DFT results

formula, symmetry, system, functional, remark, result
"MoBr4 + HN(CH3)2 → Mo(N(CH3)2)Br3 + HBr (protonolysis, gas phase)", -, -, PBE0-D3(BJ)//ωB97X-D3(BJ), the same calculation in ωB97M-V missed its lab check on transition metals' reaction enthalpies, ΔH_r(T = 298 K) 16.5 kJ/mol
NF3 adsorbed on amorphous HfO2 with 6.7 F per nm², -, "coverage 0.84 per nm², reacted: split into NO (with O from the surface, unbound) and 3 × F (on Hf), 3 F-N bonds opened", r²SCAN+rVV10, "not checked against measurements; one small patch, and a learned potential made the glass; the surface is metastable, as it has a lower form; other products may be lower", reactive adsorption energy from the gas (negative if exothermic) -5.13 eV
Si–Si bond scission in SiH2F-SiH3 (Si cluster model) by aqueous F⁻ in the presence of NH4⁺, -, "3 additional explicit water molecules, 1 M preassociated etchant, associative pathway", ωB97M-V/C-PCM//B3LYP-D4, this method missed its lab check, Gibbs free energy of activation ΔG‡ at 25 °C for the greatest climb from the reactants or any previously reached minimum 64.3 kJ/mol; log10 of the per-bond transition state theory rate in s⁻¹ at 25 °C with 1 M preformed etchant complex 1.5
bilayer of a-HfO2 on top of a-InGa3Zn2O8, -, In atom (bonded to 4 O at 2.05 to 2.07 Å; 3.0 Å from the defect's centre; 5.4 Å into the amorphous InGa3Zn2O8 from the other interface) at an O vacancy with added 2 H (charge +4; 6.2 Å into the amorphous InGa3Zn2O8 from the interface) in a stack, HSE06 ΔSCF, atoms' shifts narrowly missed their lab check; one small model of the interface; includes a wider rearrangement of the stack; atoms move off their sites; the passivant doesn't stay bonded at the defect, In 3d XPS peak shift toward higher binding energy from the average position inside the amorphous InGa3Zn2O8 before the defect is introduced 1.05 eV
HfAu3, "Pmmn, no. 59", "top-surface normal (011), J ∥ [100], single crystal, p = 0, b > a setting", r²SCAN + a Boltzmann size-effect model, not checked against measurements; its bulk resistivity comes from a calculation that missed its lab check, resistivity of a 5 nm wide square wire at 295 K 61.1 μΩ cm; resistivity of a 10 nm wide square wire at 295 K 40.5 μΩ cm; resistivity of a 20 nm wide square wire at 295 K 30.5 μΩ cm
"W(110), with half a layer of O in threefold hollows (2×1)", -, "surface O atom (bonded to 3 W, and to Hf of the adsorbate; 0.1 Å above the adsorbate-free surface's top heavy atom; one of 2 alike) beside reacted HfCl4 (split into Cl3Hf (on O and W) and Cl (on W)), coverage 0.88 per nm²", PBEsol ΔSCF on r²SCAN+rVV10 geometries, "its lab check passed, but had no case like this; other products may be lower", "O 1s BE (vs. E_F, one-point calibration to experiment) 531.39 eV"
baddeleyite (ZrO2), -, "vacancy-Ga pair (v_O–Ga_Zr), charge +2, spin 1/2, on the O site with 3 Zr at a mean 2.09 Å, about C1 symmetry, nucleus: O with 1 Ga at 1.92 Å and 2 Zr at 2.07 to 2.20 Å, 2.57 Å from the atom with the most spin", HSE06 hybrid DFT, -, oxygen-17 hyperfine interaction tensor eigenvalue closest to zero -3.93 MHz; intermediate-magnitude principal value of the ¹⁷O hyperfine tensor -4.34 MHz; ¹⁷O principal hyperfine coupling constant (largest in magnitude) -40.1 MHz; core correction A_1c to the ¹⁷O Fermi-contact hyperfine coupling 9.81 MHz
"amorphous Si2N2O with NH2, OH and NH surface densities of 1.7, 3.4 and 3.4 nm⁻², respectively", -, "etch step (*N)(*O)2Si(NH2) + HF(g) → (*N)(*O)2SiF + NH3(g) (HF replacing NH2, with a neighbouring group of the surface as the proton's relay), Si site, starting coordination 2 O (1.63, 1.64 Å) + 2 N (1.71, 1.72 Å), rupture of the 1.71 Å bond, lateral cell area 1.18 nm²", HSE06-D3(BJ)//r²SCAN+rVV10, "its edge-sharing tetrahedra may be unusually reactive; one patch of a glass that a learned potential made; one site of one small amorphous model; the surface is metastable, as it has a lower form", "computed post-step slab gap (thin slab, incl. surface states, free of gaseous products) 5.27 eV; highest occupied energy level of the slab relative to vacuum after the reaction step and removal of any gaseous product -6.38 eV; lowest unoccupied eigenvalue of the reacted slab, referenced to the vacuum level, with no gas-phase products present -1.11 eV"
bixbyite In2O3, -, "substitutional Zn impurity at the In site (Zn_In), In(C2) site, charge 0, 1 unpaired electron, defect density 1×10^20 cm^-3", PBEsol (partly with r²SCAN force constants) + T-matrix and Boltzmann transport, the same calculation in r2SCAN missed its lab check; leaves out scattering by the defect's spin or reorientation; the change in the bonds probably reaches beyond the atoms calculated; sensitive to a small gap between the defect's levels, lattice thermal conductivity at 300 K with defect scattering from the mass difference only 12.6 W/m-K; lattice thermal conductivity at 300 K with defect scattering from force-constant changes only 11.6 W/m-K
(OH + H)/Si(100)-(2×1) with one pair on every dimer and all pairs oriented alike along the row, -, "band of the bend of OH bonded to Si (one mode per cell) at the reacting site after the step O-H* + MoO2Cl2 → O-MoO2Cl* + HCl, 1.2 nm² per periodic cell", r²SCAN+rVV10, not checked against measurements; the product may have lower forms, absolute IR intensity A per cell (E-field perpendicular to the surface) 24 km/mol
hydroxylated anatase TiO2(001) at a terminal OH coverage of 4.7 nm⁻², -, "O atom (bonded to C and Hf, and to Ti of the surface; one of 3 alike) of intact adsorbed Hf(OMe)4, adsorbate coverage of 0.78 per nm²", HSE06 ΔSCF on r²SCAN+rVV10 geometries, "its lab check passed, but had no case like this; the real surface's full reconstruction is left out", "O 1s core-level binding energy (CLBE, from the surface's pre-adsorption vacuum level, aligned to one measured peak) 537.28 eV; ΔBE(O 1s) vs. the substrate peak 1.52 eV"
ZrC, "Fm-3m, no. 225", "In impurity, rich limits from the elemental reference phases or the onset of spontaneous vacancy formation, neglecting secondary compound phases", RPBE on r²SCAN geometries, the same calculation in r2SCAN missed its lab check; this route is in doubt, "equilibrium activation energy for diffusion by the Zr vacancy mechanism, relative to its most stable site (Zr-rich limit) 9.02 eV; equilibrium activation energy for diffusion by the Zr vacancy mechanism, relative to its most stable site (C-rich limit) 7.90 eV"
the reaction Zr(MeCp)2* → Zr(MeCp)* + (MeCp)* on Al-terminated D023-ZrAl3(110), -, -, optB88-vdW//rev-vdW-DF2, this method puts whole depositions too far uphill, ΔE_r (each adsorbed species calculated separately) -0.45 eV
polar orthorhombic (Pca21) ZrO2 with Lu on 6.25% of the cation sites and compensating vacancies on 1.56% of the O sites, -, "(001) film at -2% biaxial strain, one quasi-random Zr30Lu2O63 cell, uniform polarization reversal with oxygen crossing the cation planes, through Pbcm", DFT-LDA, not checked against measurements, "barrier height for polarization switching 122.8 meV per formula unit; energy difference between the reversed and initial states at fixed dopant positions 1.3 meV per formula unit; c-axis spontaneous polarization, half the polarization change on switching 67.0 μC cm⁻²"
interstitial H near the HfSiO4/Si(001) interface, -, "0.2 Å into the amorphous HfSiO4 from interface 1, the upper (001) face of Si against HfSiO4, bonded to 1 Hf + 1 Si at charge +1, bonded to 1 Si at charge -1", TASK, one site in one model; includes a wider rearrangement of the stack; its rebonding leaves an atom further out short of a bond; not converged with the cell's size; the same calculation in HSE06 missed its lab check, "Hubbard U of the defect level, U_eff, with q = 0 as the middle charge state -1.49 eV"
solid Fe(tmeda)(hfac)2, -, "molecular crystal, sp. gr. C2/c, Z(primitive) = 2", rev-vdW-DF2, this method missed its lab check on differences between like compounds, ΔE_ZPE (gas minus crystal) -2.9 kJ/mol
amorphous gallium zinc oxide with an atomic Ga:Zn ratio of 5:1, -, "O atom (bonded to 3 Ga; 2.64 Å from the defect) at an O vacancy holding one H (charge +1; as H on metal; the missing O was bonded to 3 Ga; nearest metals Ga at 1.7 Å, Ga at 1.8 Å, Ga at 2.6 Å, Ga at 3.3 Å and Ga at 3.4 Å)", LAK on r²SCAN geometries, such values missed their lab check; a learned potential made the glass; includes a lasting rearrangement of the glass, ¹⁷O quadrupolar coupling constant C_Q 2.83 MHz
ZnO (P63mc) with Ge on 2.78% of the Zn sites (1.2×10²¹ cm⁻³), -, "periodic array of neutral dopants, at the undoped r2SCAN lattice, site symmetry 3m", r2SCAN meta-GGA, "not checked against measurements; another form is close in energy, and other methods may prefer it", spin–orbit coupling (SOC) contribution to the Fermi level position above the conduction band bottom for rigid-band filling of the pure host to the same electron density 0.000 eV
aqueous oxidation of the Si-Sb bond of SiH2(OH)-SbH2 (a cluster model of antimony-doped silicon) by peracetic acid, -, "microsolvated by 3 additional H2O, c(etchant) = 1 mol/L, oxidation in multiple steps", ωB97M-V/SMD//B3LYP-D4, this method missed its lab check, "Gibbs energy of the addition intermediate at 25 °C measured from the isolated reactants 80.7 kJ/mol; relative Gibbs energy of transition state 2 (separated reactants = 0), Sb–O formation with Si–Sb and O–O cleavage and 2 H transfers, 25 °C 86.2 kJ/mol"
MgZnO2, "Pmc2_1, no. 26", "substitutional Fe impurity at the Mg site (Fe_Mg), ordered alloy", HSE06 hybrid DFT, -, "r_min(Fe–O), charge state q = +1 1.89 angstrom; Fe dopant offset from the lattice site at q = +1 0.01 angstrom; r_min(Fe–O), charge state q = 0 1.98 angstrom; Fe dopant offset from the lattice site at q = 0 0.03 angstrom"
"Hf0.5Zr0.5O2 in the tetragonal P42/nmc structure with Li replacing 6.25% of the cations, charge-balanced by vacancies on 4.69% of the O sites", -, "fully relaxed, single Hf15Zr15Li2O61 SQS", r²SCAN+rVV10, "this method missed its lab check; the polar phase is strongly distorted; the tetragonal cell is distorted, and is tetragonal only on average; nearer to cubic than to tetragonal", energy relative to the polar orthorhombic Pca2_1 phase -29.2 meV per formula unit
alpha-Al2O3, -, "Y-Si pair (Y_Al–Si_Al), charge 0, spin 1/2, about C3 symmetry, nucleus: O with 1 Si at 1.71 Å and 3 Al at 1.90 to 2.11 Å, 1.71 Å from the atom with the most spin, mean of 3 alike", HSE06 hybrid DFT, this charge is never the stable one, oxygen-17 hyperfine interaction tensor eigenvalue closest to zero -36.4 MHz; intermediate-magnitude principal value of the ¹⁷O hyperfine tensor -36.6 MHz; ¹⁷O principal hyperfine coupling constant (largest in magnitude) -52.0 MHz; core correction A_1c to the ¹⁷O Fermi-contact hyperfine coupling 3.05 MHz
HfO2/SiO2 on (001) Si0.75Ge0.25 coherently strained to silicon, -, "Si atom (bonded to 1 H at 1.49 Å, 1 O at 1.68 Å, 1 Si at 2.34 Å and 1 Ge at 2.42 Å; bonded to the added H; 0.3 Å into the Si0.75Ge0.25 from the Si0.75Ge0.25/SiO2 interface at the channel's upper face) at an O vacancy with added H and OH (charge 0; 0.2 Å into the amorphous SiO2 from the Si0.75Ge0.25/SiO2 interface at the channel's upper face) in a stack", PBEsol ΔSCF on HSE06 geometries, atoms' shifts narrowly missed their lab check; one small model of the interface; the alloy is an ordered stand-in; the frozen core made Si's shifts 12% too large in test molecules, "Si 2p CLS vs. the mean BE in the defect-free Si0.75Ge0.25 interior 1.08 eV; initial-state contribution to the Si 2p core-level shift relative to the mean line position inside defect-free Si0.75Ge0.25 0.69 eV; Si 2p core-level shift due to final-state screening, measured from the interior average of the Si0.75Ge0.25 with the defect absent 0.39 eV"
o-Hf0.5Zr0.5O2(100) on a-SiO2, -, "O vacancy with 2 La in place of Hf and Zr beside it (charge -2; 0.8 Å into the orthorhombic Hf0.5Zr0.5O2 from the interface; nearest its centre are La at 1.7 Å, O at 1.9 Å and La at 1.9 Å) in a stack", PBEsol on HSE06 geometries, atoms' shifts narrowly missed their lab check; one small model of the interface; the alloy is an ordered stand-in, "initial-state O 1s binding energy shift due to the defect, for a single atom 1.9 Å from the defect centre -0.46 eV; initial-state O 1s binding energy shift due to the defect, for a single atom 2.2 Å from the defect centre -0.97 eV; change in O 1s binding energy on introducing the defect (initial-state model, single-atom value, 3rd highest among 3 kinds of site 2.7 Å from the defect centre) -1.28 eV; defect-induced O 1s core-level binding energy shift (initial-state approximation, single atom at 2.7 Å from the defect centre, 2nd highest in value of 3 groups there) -0.76 eV; defect-induced ΔE_B(O 1s) (initial state, one atom 2.7 Å from the defect center, highest of 3 distinct values there) -0.60 eV; initial-state O 1s binding energy shift due to the defect, for a single atom 2.8 Å from the defect centre -0.61 eV"
"SiH3CH3 on the Si-terminated RhSi(011) surface (MnP type, axes b < a < c) with a precoverage of 8.8 Cl per nm²", -, slab cell with a surface area of 1.58 nm², RPBE//rev-vdW-DF2, the same calculation in rev-vdW-DF2 missed its lab check on clean surfaces; a pose with a barely broken bond is lower; an adsorbed state may be short-lived, chemisorption or physisorption energy (negative if bound) 0.14 eV
α-cristobalite SiO2(101) with 4.9 single silanols per nm², -, "band of the Si-O stretch of OH bonded to Hf and Si (mixed with the C-C stretch of CH3 bonded to C; one mode per cell) at the reacting site after the step O-H* + Hf(OiPr)4 → O-Hf(OiPr)3* + iPrOH, 1.6 nm² cell", rev-vdW-DF2, such values missed their lab check in r2SCAN+rVV10; the product may have lower forms, harmonic frequency 841 cm-1
amorphous In-Ga-Zn oxide (In:Ga:Zn = 10:1:1), -, "O atom (bonded to 3 In and 1 Zn; 3.86 Å from the defect) at interstitial H (charge +1; as a hydroxyl; nearest metals Zn at 2.5 Å, In at 2.7 Å, In at 2.8 Å, In at 2.8 Å and In at 3.4 Å)", HSE06 on r²SCAN geometries, such values missed their lab check; a learned potential made the glass, ¹⁷O quadrupolar coupling constant C_Q 4.49 MHz
the aqueous oxidation of the Si-Si bond of SiH2F-SiH3 (a cluster model of silicon) by H2O2 with F⁻, -, "3 further explicit waters, etchant at 1 mol/L, its parts already together, multistep oxidation", r²SCAN-D4/SMD//B3LYP-D4, this method missed its lab check; the change with temperature is unreliable, log10 of the per-bond transition state theory rate in s⁻¹ at 80 °C with 1 M preformed etchant complex 6.1
4H-SiC, -, "pair made of a Si vacancy defect and a substitutional vanadium impurity at the Si site, at the h site of Si and the k site of Si, spin moment 1 μB in charge state -2 and 0 μB in charge state -3", DD-r²SCAN, the spin is unsure; may be a broken-symmetry spin state; such values missed their lab check, vertical emission energy for radiative capture of an electron by the defect in charge state -2 0.36 eV; Franck-Condon photoionization energy for electron release from charge -3 1.11 eV; vertical emission energy for radiative capture of a hole by the defect in charge state -3 2.39 eV; vertical absorption energy for exciting a valence band electron to the defect at charge -2 3.14 eV
4H-SiC (P63mc) with Tl on 2.78% of the C sites (1.3×10²¹ cm⁻³), -, "periodic array of neutral dopants, site beside 4 Si (hexagonal), at the undoped r2SCAN lattice, site symmetry 3m, no spin-orbit coupling", HSE06 on r²SCAN geometries, "not checked against measurements; another form is close in energy, and other methods may prefer it", "M_rms·V_cell for dopant scattering of holes (q = 0.79 Å⁻¹, states 0.27 eV from E_v) 84 eV Å³"
Hf, "P6_3/mmc, no. 194", "bound vacancy–fluorine pair, F coordinated by 3 Hf", r2SCAN meta-GGA, not checked against measurements, "binding energy of interstitial fluorine to the vacancy excluding ZPE (positive for attraction) 0.74 eV; E_b of interstitial F to the vacancy (with ZPE, E_b > 0 for attraction) 0.74 eV"
amorphous form of AlF3, -, "ligand transfer F* + Zn(C2H5)2 → C2H5* + ZnF(C2H5), which hands C2H5 to a top Al atom (originally bonded to 5 F), 1.39 nm² slab cell", rev-vdW-DF2//r²SCAN+rVV10, not checked against measurements; one site of one small amorphous model, "adsorption energy before reaction (negative if bound) -0.72 eV; ΔE (separated reactants → separated products) 0.61 eV; ΔE_rxn (separated reactants → adsorbed products, before desorption) 0.10 eV; energy of the desorbed gaseous product relative to its adsorbed state 0.51 eV"